First-principles data

With r2SCAN+rVV10, we obtain for triclinic C26H26Cd2N4O10 (space group P-1, no. 2) an exfoliation energy (E_exf) of 23.6 meV Å⁻², an energy of exfoliation of 30 meV/atom, an exfoliation energy of the unrelaxed monolayer of 28.9 meV Å⁻², an ionization potential (IP) of the isolated layer of 5.98 eV and an electron affinity EEA of the free-standing monolayer of 2.30 eV.
With r2SCAN+rVV10, we obtain for monoclinic In2TeSe2 (space group C2/m, no. 12) an exfoliation energy (E_exf) of 16.6 meV Å⁻², an energy of exfoliation of 47 meV/atom and an ionization potential (IP) of the isolated layer of 5.57 eV.
With r2SCAN+rVV10, we obtain for NiCo3Se8 (space group C2/m) an exfoliation energy (E_exf) of 36.3 meV Å⁻², an energy of exfoliation of 128 meV/atom, an exfoliation energy of the unrelaxed monolayer of 47.9 meV Å⁻², an E_exf (lower-energy stacking) of 36.8 meV Å⁻² and a Fermi-level DOS of the isolated layer of 0.56 per eV per atom.
Calculations on orthorhombic BaSr2Ga2 (space group Cmc21, no. 36) with r2SCAN+rVV10 yield an exfoliation energy (E_exf) of 52.2 meV Å⁻², an energy of exfoliation of 156 meV/atom, a Fermi-level DOS of the isolated layer of 0.92 per eV per atom, a work function W of the 2D sheet of 3.00 eV and a layer thickness d (between outermost atomic centres) of 9.71 Å.
Calculations on CoTiSe4 (space group P2/m) with r2SCAN+rVV10 yield an exfoliation energy (E_exf) of 20.9 meV Å⁻², an energy of exfoliation of 69 meV/atom, a Fermi-level DOS of the isolated layer of 0.37 per eV per atom, a work function W of the 2D sheet of 5.63 eV and a layer thickness d (between outermost atomic centres) of 3.11 Å.
Calculations on monoclinic PbPaCl6 (space group C2/m, no. 12) with r2SCAN+rVV10 yield an exfoliation energy (E_exf) of 11.4 meV Å⁻², an energy of exfoliation of 66 meV/atom and an ionization potential (IP) of the isolated layer of 5.34 eV.
Calculations on monoclinic BaSr2Ir (space group Cm, no. 8) with r2SCAN+rVV10 yield an exfoliation energy (E_exf) of 33.8 meV Å⁻², an energy of exfoliation of 208 meV/atom, an E_exf (lower-energy stacking) of 34.9 meV Å⁻², a Fermi-level DOS of the isolated layer of 0.84 per eV per atom and a vacuum level shift ΔE_vac across the layer of 0.25 eV.
Calculations on orthorhombic Sr3Rh (space group Cmcm, no. 63) with r2SCAN+rVV10 yield an exfoliation energy (E_exf) of 47.9 meV Å⁻², an energy of exfoliation of 255 meV/atom, a Fermi-level DOS of the isolated layer of 0.46 per eV per atom, a work function W of the 2D sheet of 2.73 eV and a layer thickness d (between outermost atomic centres) of 4.29 Å.
With r2SCAN+rVV10, we obtain for tetragonal SrEuI2F2 (space group P4mm, no. 99) an exfoliation energy (E_exf) of 15.6 meV Å⁻², an energy of exfoliation of 46 meV/atom and a vacuum level shift ΔE_vac across the layer of 0.03 eV.
With r2SCAN+rVV10, we obtain for TiTe3 (space group P21/m) an exfoliation energy (E_exf) of 25.3 meV Å⁻², an energy of exfoliation of 70 meV/atom, a Fermi-level DOS of the isolated layer of 0.37 per eV per atom, a work function W of the 2D sheet of 4.89 eV and a layer thickness d (between outermost atomic centres) of 6.56 Å.
Calculations on trigonal Pt3P2S8 (space group P-3m1, no. 164) with r2SCAN+rVV10 yield an exfoliation energy (E_exf) of 22.6 meV Å⁻², an energy of exfoliation of 73 meV/atom, an ionization potential (IP) of the isolated layer of 6.35 eV and an electron affinity EEA of the free-standing monolayer of 4.14 eV.
Calculations on monoclinic NiCoSe4 (space group C2/m, no. 12) with r2SCAN+rVV10 yield an exfoliation energy (E_exf) of 34.7 meV Å⁻², an energy of exfoliation of 124 meV/atom, an exfoliation energy of the unrelaxed monolayer of 45.2 meV Å⁻², an E_exf (lower-energy stacking) of 35.5 meV Å⁻² and a Fermi-level DOS of the isolated layer of 0.38 per eV per atom.
Calculations on monoclinic Sr6RhN (space group C2/m, no. 12) with r2SCAN+rVV10 yield an exfoliation energy (E_exf) of 47.1 meV Å⁻², an energy of exfoliation of 279 meV/atom, a Fermi-level DOS of the isolated layer of 0.45 per eV per atom, a work function W of the 2D sheet of 2.64 eV and a net magnetisation M of the isolated layer of 0.77 μB per formula unit.
Calculations on triclinic PtB2S4O16 (space group P-1, no. 2) with r2SCAN+rVV10 yield an exfoliation energy (E_exf) of 13.5 meV Å⁻², an energy of exfoliation of 32 meV/atom and an ionization potential (IP) of the isolated layer of 7.91 eV.
With r2SCAN+rVV10, we obtain for monoclinic PdV2Se4S2 (space group C2/m, no. 12) an exfoliation energy (E_exf) of 25.7 meV Å⁻², an energy of exfoliation of 83 meV/atom, a Fermi-level DOS of the isolated layer of 0.25 per eV per atom, a valence–conduction band overlap in the monolayer of 0.42 eV and a work function W of the 2D sheet of 5.47 eV.
With r2SCAN+rVV10, we obtain for orthorhombic Ba6Ag2Ga (space group Fmmm, no. 69) an exfoliation energy (E_exf) of 43.7 meV Å⁻², an energy of exfoliation of 245 meV/atom, a Fermi-level DOS of the isolated layer of 0.80 per eV per atom, a work function W of the 2D sheet of 2.77 eV and a net magnetisation M of the isolated layer of 2.15 μB per formula unit.
Calculations on monoclinic MoTe2 (space group P21/m, no. 11) with r2SCAN+rVV10 yield an exfoliation energy (E_exf) of 21.0 meV Å⁻², an energy of exfoliation of 77 meV/atom, a Fermi-level DOS of the isolated layer of 0.17 per eV per atom, a valence–conduction band overlap in the monolayer of 0.18 eV and a work function W of the 2D sheet of 4.70 eV.
With r2SCAN+rVV10, we obtain for trigonal Ce2NiSiI2 (space group P3m1, no. 156) an exfoliation energy (E_exf) of 15.1 meV Å⁻², an energy of exfoliation of 38 meV/atom and a vacuum level shift ΔE_vac across the layer of 0.04 eV.
With r2SCAN+rVV10, we obtain for monoclinic Ta2WSeS5 (space group Cm, no. 8) an exfoliation energy (E_exf) of 23.6 meV Å⁻², an energy of exfoliation of 74 meV/atom, a Fermi-level DOS of the isolated layer of 0.52 per eV per atom, a vacuum level shift ΔE_vac across the layer of 0.13 eV and a layer thickness d (between outermost atomic centres) of 3.27 Å.
Calculations on monoclinic HgReO4 (space group P21/c, no. 14) with r2SCAN+rVV10 yield an exfoliation energy (E_exf) of 36.1 meV Å⁻², an energy of exfoliation of 116 meV/atom and an exfoliation energy of the unrelaxed monolayer of 44.3 meV Å⁻².
Calculations on triclinic MnC10O2N8H8 (space group P-1, no. 2) with r2SCAN+rVV10 yield an exfoliation energy (E_exf) of 12.4 meV Å⁻², an energy of exfoliation of 21 meV/atom, an ionization potential (IP) of the isolated layer of 5.12 eV and an electron affinity EEA of the free-standing monolayer of 3.57 eV.
With r2SCAN+rVV10, we obtain for hexagonal Te (space group P63mc, no. 186) an exfoliation energy (E_exf) of 21.7 meV Å⁻², an energy of exfoliation of 111 meV/atom and an ionization potential (IP) of the isolated layer of 5.23 eV.
With r2SCAN+rVV10, we obtain for triclinic Bi5O7F (space group P-1, no. 2) an exfoliation energy (E_exf) of 23.2 meV Å⁻², an energy of exfoliation of 47 meV/atom and an ionization potential (IP) of the isolated layer of 4.79 eV.
Calculations on monoclinic ZnN2H4Te (space group P21, no. 4) with r2SCAN+rVV10 yield an exfoliation energy (E_exf) of 25.3 meV Å⁻², an energy of exfoliation of 45 meV/atom, an ionization potential (IP) of the isolated layer of 3.04 eV and an electron affinity EEA of the free-standing monolayer of 0.61 eV.
Calculations on rhombohedral BiSb2As (space group R3m, no. 160) with r2SCAN+rVV10 yield an exfoliation energy (E_exf) of 25.6 meV Å⁻², an energy of exfoliation of 95 meV/atom, an E_exf (lower-energy stacking) of 28.0 meV Å⁻² and a vacuum level shift ΔE_vac across the layer of 0.58 eV.
Calculations on monoclinic Ni2CoCl6 (space group C2/m, no. 12) with r2SCAN+U+rVV10 yield an exfoliation energy (E_exf) of 13.9 meV Å⁻², an energy of exfoliation of 49 meV/atom, an ionization potential (IP) of the isolated layer of 7.70 eV and an electron affinity EEA of the free-standing monolayer of 4.57 eV.
With r2SCAN+rVV10, we obtain for orthorhombic Ni2BiS (space group Pmma, no. 51) an exfoliation energy (E_exf) of 29.8 meV Å⁻², an energy of exfoliation of 79 meV/atom, an E_exf (lower-energy stacking) of 34.9 meV Å⁻², a Fermi-level DOS of the isolated layer of 0.41 per eV per atom and a work function W of the 2D sheet of 4.27 eV.
Calculations on rhombohedral Ba2PtSi (space group R3m, no. 160) with r2SCAN+rVV10 yield an exfoliation energy (E_exf) of 34.6 meV Å⁻², an energy of exfoliation of 141 meV/atom, a work function W of the 2D sheet of 2.78 eV, a layer thickness d (between outermost atomic centres) of 4.10 Å and a lattice strain on going from bulk to free-standing monolayer of 1.9 %.
With r2SCAN+rVV10, we obtain for AsTeAt (space group P3m1) an exfoliation energy (E_exf) of 19.2 meV Å⁻², an energy of exfoliation of 93 meV/atom and a vacuum level shift ΔE_vac across the layer of 0.20 eV.
With r2SCAN+rVV10, we obtain for monoclinic Ta7S12 (space group C2/m, no. 12) an exfoliation energy (E_exf) of 25.8 meV Å⁻², an energy of exfoliation of 39 meV/atom, an E_exf (lower-energy stacking) of 27.1 meV Å⁻², a Fermi-level DOS of the isolated layer of 0.41 per eV per atom and a work function W of the 2D sheet of 6.04 eV.
With r2SCAN+rVV10, we obtain for rhombohedral ordered Sr0.5Ca0.5Cu (space group R3m, no. 160) an exfoliation energy (E_exf) of 50.0 meV Å⁻², an energy of exfoliation of 191 meV/atom, a Fermi-level DOS of the isolated layer of 0.64 per eV per atom, a vacuum level shift ΔE_vac across the layer of 0.08 eV and a layer thickness d (between outermost atomic centres) of 3.76 Å.
Calculations on orthorhombic C6H4Cl2N2NiS (space group Pmma, no. 51) with r2SCAN+rVV10 yield an exfoliation energy (E_exf) of 17.0 meV Å⁻², an energy of exfoliation of 24 meV/atom, an ionization potential (IP) of the isolated layer of 5.21 eV and an electron affinity EEA of the free-standing monolayer of 3.66 eV.